Computed values

| crystal | space group | system | theory | result |
|---|---|---|---|---|
| MgZrPdZn | #216 | - | DFT-r2SCAN | electronic density of states near the Fermi level (within about 0.4 eV) 0.467 states/eV per atom |
| MgAg$_2$SiTe$_4$ | #121 | (100) facet, d$_{slab}$ = 12.6 Å | DFT-HSE06 | conduction band minimum below the vacuum level 4.61 eV |
| Na$_2$CdSTe | #156 | - | WC | effective mass of electrons 0.12 mₑ |
| Mg$_3$La$_4$Ge | #123 | (110) facet, d$_{slab}$ = 5.6 Å | DFT-HSE06 | work function Φ 3.32 eV |